Computed values

1. ordered W0.5Mo0.5 in #38: LDA (VWN) calculated band gap 0.0 eV
2. Al4 Cr1 Ru5 in #123: HSE06 calculated band gap 0.0 eV
3. ytterbium fluoride (YbF3), (010) surface slab, thickness of about 10 Å, with substitution of the outermost F by Br: HSE06 (remark: doubtful: the result may owe much to the strain of another method's geometry; 4f levels left out) calculated band gap 0.5 eV
4. (100)-oriented Ir1 Rh3 surface in #139, d_slab = 9.5 Å: rev-vdW-DF2 calculated band gap 0.0 eV
5. (101)-oriented B2 Co1 Cr2 surface in #127, d_slab = 6.5 Å: r2SCAN+rVV10 calculated band gap 0.0 eV
6. zinc selenide (ZnSe) in #160, (11-20) surface, d_slab = 8.0 Å: r2SCAN calculated band gap 2.6 eV [experiment: bulk ZnSe (F-43m): band gap = 2.6 eV (0 K)]
7. Np3 O4 Se4 Th1 in #107: r2SCAN (remark: doubtful) calculated band gap 0.0 eV
8. Be2Hf in P6/mmm, (11-20) surface, 7.5 Å film: r2SCAN calculated band gap 0.0 eV
9. Mo1 Te8 Ti2 Zr1 in #10: HSE06 (remark: not the ground state) calculated band gap 0.0 eV
10. TaAu2Cu in P4mm, (110) surface, 8.1 Å film: MS-PBEl calculated band gap 0.0 eV
11. CaSc2Zn9 in C2/m, (100) surface, 4.3 Å film: r2SCAN+D3(BJ) calculated band gap 0.0 eV
12. Mg2 Pd3 Sb1, (11-20) surface slab, thickness ≈ 9 Å, indices referred to the ordered cell, Ca substituted for the outermost Mg: HSE06 calculated band gap 0.0 eV